Calculated properties

We ran r2SCAN on neutral cadmium on the tellurium site (site 3 of 3) in trigonal HgCdSTe (P3m1) (periodic cell with 36 atoms) and found that its mean outward shift of the defect site's first shell of neighbours is 0.092 Å and its largest shift of a host atom is 0.467 Å.
When a neutral tantalum-site vacancy in trigonal Sn2TaTi3 (P-3m1) (periodic cell with 54 atoms) is calculated with r2SCAN, the mean outward shift of the defect site's first shell of neighbours is -0.010 Å and the largest shift of a host atom is 0.051 Å.
We ran r2SCAN on neutral titanium on the scandium site (next to 4 Ti and 8 Zr) in tetragonal TiZr4HfSc2 (P4/mmm) (periodic cell with 32 atoms) and found that its mean outward shift of the defect site's first shell of neighbours is -0.077 Å and its largest shift of a host atom is 0.125 Å.
When a neutral aluminum-site vacancy (5-fold site) in tetragonal Al2Ag2La (P4/nmm) (periodic cell with 40 atoms) is calculated with r2SCAN, the mean outward shift of the defect site's first shell of neighbours is -0.051 Å and the largest shift of a host atom is 0.087 Å.